Q: What does r2SCAN give for an O atom (bonded to 2 In and 1 Zn; 3.05 Å from the defect) at interstitial H (charge +1; as a hydroxyl; nearest metals Zn at 2.3 Å, Zn at 2.4 Å, In at 2.6 Å, Zn at 2.7 Å and Ga at 2.9 Å) in low-density non-crystalline InGaZnO4 (mass density 4.75 g/cm³) (remark: such values missed their lab check; a learned potential made the glass)?
A: The ¹⁷O NMR quadrupolar coupling parameter C_Q is 5.21 MHz and the electric field gradient asymmetry parameter is 0.10.